Simulation summary

Crystal, Symmetry, Functional, Result
PrPd₃Be₂ intermetallic, Pnma, DFT-r2SCAN, density 8.35 g/cm³; energy above competing phases 125 meV/atom; states at Fermi level 0.28 per eV per atom
lead lanthanum molybdenum oxide PbLa₃Mo₆O₂₄, P1, r2SCANh, volume 14.9 Å³/atom